DFT results

We ran PBEsol+SOC on W3MoS2Se6 (Pm) (remark: doubtful) and found that its conduction-band effective mass is 0.69 m0.

When trigonal Cs₃SbAsBr₉ (#156) (constrained to the Cs₃SbAsI₉ lattice) is calculated with DFT (PBE), the conduction-band effective mass is 0.69 m0.

When tetragonal GaAl₂P₃ (#119) is calculated with DFT (PBEsol) (remark: doubtful), the conduction-band effective mass is 0.33 m0.

We ran SCAN on TaNb3N4 (Pmm2) (-3% uniaxial strain along [010]) (remark: doubtful) and found that its conduction-band effective mass is 0.46 m0.